First-principles data

formula & symmetry & system & theory & remark & result \\
\hline
rhombohedral Sc$_3$ZrCo$_8$ & R3m, #160 & neutral Sc vacancy (next to 12 Co, 3 Sc and 1 Zr), 36-atom cell & HSE06 & - & electron spin polarization in an energy window around E$_F$ 1.47 %; total spin magnetic moment of the cell 28.97 μB; maximum site-projected spin moment 1.919 μB \\
tetragonal Fe$_3$Pt$_2$Ni$_5$ & P4/mmm, #123 & (110) face, 3.7 Å film & r2SCAN & - & electron spin polarization in an energy window around E$_F$ -67.74 %; maximum site-projected spin moment 3.396 μB \\
Cu3Au-type MnPd$_3$ & - & neutral Pd on the Mn site, 32-atom cell & r2SCAN & doubtful & electron spin polarization in an energy window around E$_F$ -28.72 %; total spin magnetic moment of the cell 37.32 μB \\
MnFe2Co3 & P4/mmm & (101) surface, 10.7 Å film & PBEsol & doubtful & electron spin polarization in an energy window around E$_F$ -17.74 % \\
tetragonal VFe$_4$Al$_3$ & P4/mmm, #123 & Sn incorporated on the Al sublattice (site 2 of 2), 1 in 12 & MS-B86bl & doubtful: the average over energy may be far from the value at the Fermi level itself, and can even change the other way & electron spin polarization in an energy window around E$_F$ -48.26 % \\
orthorhombic CoGe & Pnma, #62 & (100) face, 13.4 Å film & HSE06 & - & electron spin polarization in an energy window around E$_F$ 20.55 %; maximum site-projected spin moment 1.855 μB \\
Ti2Co4Al3 & P-3m1 & Sn substituting for Al (14-fold site), 1 in 12 & PBEsol & doubtful: the average over energy may be far from the value at the Fermi level itself, and can even change the other way & electron spin polarization in an energy window around E$_F$ 14.41 % \\
MnAu8Cu2 & - & (110) film, about 8 Å thick (on the ordered crystal's own axes), with Hg for the outermost Au & HSE06 & doubtful & electron spin polarization in an energy window around E$_F$ 9.58 % \\
tetragonal Mn$_2$CoAl & P4mm, #99 & (110) face, 4.0 Å film & HSE06 & doubtful & electron spin polarization in an energy window around E$_F$ 1.00 % \\
rhombohedral TiCr$_3$Te$_8$ & R$\bar{3}$m, #166 & - & LDA & doubtful: differences from other cells or methods may come from unequal k-meshes, smearings or other settings & electron spin polarization in an energy window around E$_F$ 41.67 % \\
hexagonal Fe & P6/mmm, #191 & - & PBEsol & doubtful & electron spin polarization in an energy window around E$_F$ 21.63 % \\
trigonal CrTiWN$_3$ & P3m1, #156 & neutral interstitial O atom, 24-atom cell & r2SCAN & doubtful & electron spin polarization in an energy window around E$_F$ 26.94 %; maximum site-projected spin moment 2.829 μB \\
MnCo3Al4 & P4/mmm & (110) surface, 4.0 Å film & HSEsol & doubtful & electron spin polarization in an energy window around E$_F$ 0.13 % \\
Nb2WVS8 & Pmm2 & neutral Nb vacancy (site 2 of 2), 24-atom cell & HSE06+D3(BJ) & doubtful: the cell, or its vacuum, may be too small for this result & electron spin polarization in an energy window around E$_F$ -21.28 % \\
EuHgPb & P63mc & (10-10) surface, 17.2 Å film & HSE06 & - & electron spin polarization in an energy window around E$_F$ 33.68 %; maximum site-projected spin moment 7.056 μB \\
Ti$_2$MnTe$_6$ & - & As incorporated on the Te sublattice (next to 2 Mn and 1 Ti) in a sheet, 1 in 18 & PBEsol & doubtful & electron spin polarization in an energy window around E$_F$ -17.84 %; total spin magnetic moment of the cell 7.067 μB \\